Simulation summary

trigonal Ga3InTe2Se2 in P3m1 | PBE+D3(BJ) | wavenumber of the lowest-lying optical phonon at the Brillouin zone centre (negative if imaginary) 21.33 cm⁻¹
rhombohedral ZrSnO3 in R3m, +1% biaxial strain parallel to (0001), zero out-of-plane strain | DFT (PBE) | theoretical minimum vertical band gap 2.782 eV